Calculated properties

Compound & Symmetry & Case & Theory & Remark & Result \\
\hline
pyrochlore lanthanum stannate & - & tantalum incorporated on the lanthanum sublattice (TaLa), sublattice concentration 1/8 & r2SCAN+D3(BJ) & doubtful: the moment doesn't fit the electron count, so bands are partly filled on this k-mesh & net spin moment of the cell 1.889 μB; largest spin moment on one atom 0.449 μB \\
ordered Hf$_{1.5}$Zr$_{0.5}$Mn & P4/mmm & neutral zirconium monovacancy (VZr), 24-atom host supercell & DFT-PBEsol & doubtful & net spin moment of the cell 0.400 μB \\
Ga$_2$S$_2$Te & I4$_1$md & beryllium incorporated on the gallium sublattice (BeGa), sublattice concentration 1/16 & r2SCAN+D3(BJ) & - & net spin moment of the cell 1 μB; largest spin moment on one atom 0.377 μB \\
diaboleite (Cl$_2$CuH$_4$O$_4$Pb$_2$) & - & selenium incorporated on the chlorine sublattice (SeCl) (1-fold site), sublattice concentration 1/4 & DFT-r2SCAN & - & net spin moment of the cell 3 μB; largest spin moment on one atom 0.794 μB \\
KMgSiTe$_4$Tl & I222 & bromine incorporated on the tellurium sublattice (BrTe), sublattice concentration 1/16 & vdW-DF-C09 & - & net spin moment of the cell 1 μB; largest spin moment on one atom 0.439 μB \\
ScAlN2 & R3m & S substituting for N (next to 4 Sc), 1 in 16 & DFT (LDA) & - & net spin moment of the cell 1 μB; largest spin moment on one atom 0.215 μB \\
ordered K$_{0.5}$Na$_{0.5}$CuTe & P$\bar{3}$m1 & antimony incorporated on the tellurium sublattice (SbTe), sublattice concentration 1/8 & DFT (LDA) & doubtful & net spin moment of the cell 0.000 μB; largest spin moment on one atom 0.000 μB \\
germanium nitride & I4$_1$/amd & manganese incorporated on the germanium sublattice (MnGe) (6-fold site), sublattice concentration 1/12 & PBEsol+SOC & - & net spin moment of the cell 2.999 μB; largest spin moment on one atom 2.779 μB; largest orbital moment on one atom, in size 0.010 μB \\
Ta2CrB6 & P6/mmm & neutral Cr vacancy, 36-atom cell & DFT-HSE06 & doubtful & net spin moment of the cell 6.149 μB; largest spin moment on one atom 2.293 μB \\
double perovskite strontium aluminum niobate & - & hafnium incorporated on the niobium sublattice (HfNb), sublattice concentration 1/4 & DFT-PBEsol & doubtful & net spin moment of the cell 0.296 μB; largest spin moment on one atom 0.026 μB \\
triiron tetraselenide & R$\bar{3}$ & sulfur incorporated on the selenium sublattice (SSe) (4-fold site), sublattice concentration 1/16 & DFT-HSE06 & - & net spin moment of the cell 28 μB; largest spin moment on one atom 2.777 μB \\
Y$_{2}$CrMnO$_{6}$ & P2$_{1}$/c, monoclinic & neutral Mn-on-Y antisite, 40-atom simulation cell & r2SCAN+rVV10 & not the ground state & net spin moment of the cell 32 μB; largest spin moment on one atom 4.303 μB \\
Al2PAs & P1 & Si substituting for As (site 4 of 4), 1 in 8 & mBJ & doubtful: the moment doesn't fit the electron count, so bands are partly filled on this k-mesh & net spin moment of the cell 0.585 μB; largest spin moment on one atom 0.108 μB \\
CsTlBr4 & P212121 & Se substituting for Br (site 1 of 4), 6.25% Se & DFT-PBEsol & doubtful & net spin moment of the cell 0.333 μB; largest spin moment on one atom 0.146 μB \\
AsLaS & Pnma & neutral arsenic-on-sulfur antisite (AsS), 48-atom host supercell & DFT-PBEsol & - & net spin moment of the cell 1 μB; largest spin moment on one atom 0.338 μB \\
BrCoTe & Cm & neutral tellurium monovacancy (VTe), 36-atom host supercell & rVV10 & doubtful: it relaxed to a cell whose proportions differ from the given one's by over 8% & net spin moment of the cell 4 μB; largest spin moment on one atom 1.347 μB \\